Simulation summary

Compound  Symmetry  System  Theory  Remark  Calculated min. direct gap [eV]  observed
AlB3N4  P-6m2  at 6 GPa  LDA  -  1.732  -
Sn2TiS6  C2/m  -  rev-vdW-DF2  doubtful: the gap is so narrow that the bands may be crossed or inverted  0.480  -
AuGaGeSe4  I-4  under +2.25% shear between [001] and [100]  HSE06@PBE  -  1.231  -
zinc blende InP  -  -  PBE0  -  2.007  band gap = 1.34 eV (zincblende, 298 K, direct)
Ge2Sc2Te5  P-3m1  -1.2% equibiaxial strain in (0001)  HSE06  -  1.061  -
AgI3Na2  P-3m1  -  HSE06@PBE  -  3.563  -
AlGaInP3  Imm2  +3% equibiaxial strain in (001)  PBE0@PBE  -  2.438  -
HfO3Zn  R32  +2.25% uniaxial deformation along [0001], cell otherwise fixed  PBE+U  -  3.826  -
Ge2Si  P3m1  -  HSE06  -  0.678  -
GaAl7N8  Cm  -  mBJ  -  4.959  -
Al2CaHfO6  Imm2  -  HSE06@PBE  -  6.043  -
HgSeTe2Zn2  I-4m2  -  HSE06  -  1.117  -